Simulation summary

PBEsol predicts that the tetragonal NiCu5(110) surface (#123) (3.6 Å film) has a mean NN distance of 2.424 Å, a slab thickness between the outermost nuclei of 1.744 Å and a minimum interatomic distance of 2.367 Å.

PBE gives the orthorhombic ordered W0.5Mo0.5(010) surface (#65) (6.7 Å film) a mean NN distance of 2.685 Å, a slab thickness between the outermost nuclei of 4.357 Å and a minimum interatomic distance of 2.662 Å.

LDA gives the tetragonal ordered In0.5Al0.5N(110) surface (#122) (4.9 Å film) a mean NN distance of 1.873 Å, a slab thickness between the outermost nuclei of 3.619 Å and a minimum interatomic distance of 1.791 Å.

PBEsol gives the monoclinic ordered Hf0.5Ti0.5Si(010) surface (#11) (5.5 Å film) a mean NN distance of 2.484 Å, a slab thickness between the outermost nuclei of 3.934 Å and a minimum interatomic distance of 2.383 Å.

PBE predicts that the monoclinic NbW2Mo2(010) surface (#8) (9.0 Å film) has a mean NN distance of 2.679 Å, a slab thickness between the outermost nuclei of 6.834 Å and a minimum interatomic distance of 2.649 Å.

PBEsol gives the rhombohedral RhCo(11-20) surface (#166) (3.9 Å film) a mean NN distance of 2.403 Å, a slab thickness between the outermost nuclei of 2.498 Å and a minimum interatomic distance of 2.213 Å.

PBEsol predicts that the MnP-type chromium(III) phosphide(010) surface (6.0 Å film) (remark: doubtful) has a mean NN distance of 2.220 Å, a slab thickness between the outermost nuclei of 4.495 Å and a minimum interatomic distance of 2.173 Å.

LDA gives the tetragonal LaNiSi(110) surface (#109) (5.8 Å film) a mean NN distance of 2.438 Å, a slab thickness between the outermost nuclei of 4.211 Å and a minimum interatomic distance of 2.196 Å.

r2SCAN+D3(BJ) gives an atomically thin sheet of monoclinic ordered Sn0.75Ge0.25S2 (#10) (2 layers) a mean NN distance of 2.500 Å, a vertical distance between the top and bottom atoms of 9.005 Å and an average interlayer spacing of 5.970 Å.

PBEsol predicts that the monoclinic PtPdTe4(001) surface (#14) (9.9 Å film) has a mean NN distance of 2.684 Å, a slab thickness between the outermost nuclei of 8.366 Å and a minimum interatomic distance of 2.651 Å.

PBE+D3(BJ) gives a sheet of BiSbSe2Te (R3m) (2 layers) a mean NN distance of 2.903 Å, a vertical distance between the top and bottom atoms of 16.86 Å and an average interlayer spacing of 9.636 Å.

PBE+D3(BJ) gives an atomically thin sheet of monoclinic MoSeTe (#12) (1 layer) a mean NN distance of 2.593 Å, a vertical distance between the top and bottom atoms of 3.683 Å, a unit-cell parameter a of 3.394 Å and a cell length b of 5.859 Å.

r²SCAN gives the hexagonal AgCu2Sn(11-20) surface (#187) (6.1 Å film) a mean NN distance of 2.507 Å, a slab thickness between the outermost nuclei of 4.033 Å and a minimum interatomic distance of 2.405 Å.

PBEsol gives the rhombohedral ordered AlP0.5Sb0.5(11-20) surface (#160) (14.4 Å film) a mean NN distance of 2.431 Å, a slab thickness between the outermost nuclei of 13.39 Å and a minimum interatomic distance of 2.326 Å.

PBE predicts that the gamma-TiCu(100) surface (#129) (7.8 Å film) has a mean NN distance of 2.582 Å, a slab thickness between the outermost nuclei of 6.157 Å and a minimum interatomic distance of 2.532 Å.

PBEsol predicts that a slab cut parallel to the (110) plane of AuPt (about 8 Å thick, with Ti for the outermost Au) has a mean NN distance of 2.700 Å, a vertical distance between the top and bottom atoms of 5.805 Å and a distance from a substituent to the closest unsubstituted atom of the slab of 2.696 Å.

PBE+D3(BJ) predicts that a sheet of NiCrO4 (C2/m) (2 layers) has a mean NN distance of 1.898 Å, a vertical distance between the top and bottom atoms of 6.421 Å and an average interlayer spacing of 4.514 Å.

PBE predicts that the tetragonal Pd2Ni3(110) surface (#139) (3.8 Å film) has a mean NN distance of 2.412 Å, a slab thickness between the outermost nuclei of 1.978 Å and a minimum interatomic distance of 2.332 Å.

PBE gives the monoclinic BiSb3SeTe5(010) surface (#8) (8.5 Å film) a mean NN distance of 2.788 Å, a slab thickness between the outermost nuclei of 9.378 Å and a minimum interatomic distance of 2.579 Å.

PBE predicts that a slab cut parallel to the (110) plane of ordered InTe0.5Se0.5 (about 9 Å thick ({100} on the underlying cubic axes), with Sc for the outermost In) has a mean NN distance of 2.952 Å, a vertical distance between the top and bottom atoms of 6.724 Å and a distance from a substituent to the closest unsubstituted atom of the slab of 2.869 Å.

PBE gives the orthorhombic ZrTiN(100) surface (#31) (4.8 Å film) a mean NN distance of 2.029 Å, a slab thickness between the outermost nuclei of 3.108 Å and a minimum interatomic distance of 1.933 Å.

PBE gives the (100) surface of tetragonal HfSiO4 (hafnium(IV) silicate) (#119) (3.7 Å film) a mean NN distance of 1.773 Å, a slab thickness between the outermost nuclei of 2.584 Å and a minimum interatomic distance of 1.683 Å.

PBE predicts that the orthorhombic Na2Au3(100) surface (#71) (7.1 Å film) has a mean NN distance of 2.839 Å, a slab thickness between the outermost nuclei of 4.836 Å and a minimum interatomic distance of 2.672 Å.

PBE+D3(BJ) predicts that a sheet of AuBr (P42/ncm) (1 layer) (remark: doubtful) has a mean NN distance of 2.498 Å.